Simulation summary

Q: What does vdW-DF-C09 give for a Zr-for-Al substitution (ZrAl) in tetragonal AlPt₃ in P4/mbm, tetragonal (on 1 of 8 sublattice sites) (remark: doubtful: it includes the strain energy of another functional's geometry)?
A: The energy of substitution is -1.53 eV.

Q: What does MACE-MPA-0 (machine-learned potential) give for Pt4SeS5Te2 in P1 (remark: doubtful: it includes the strain energy of another functional's geometry)?
A: The enthalpy of formation is -0.32 eV/atom.